First-principles data

According to LAK on r²SCAN geometries, an O atom (bonded to 2 In and 1 Zn at 1.92 to 2.12 Å) in a-InGaZnO₄ obtained at a quenching rate of 270 K ps⁻¹ (no defects, quench #6) (remark: such values missed their lab check; a learned potential made the glass) has a ¹⁷O quadrupolar coupling constant C_Q of 2.81 MHz.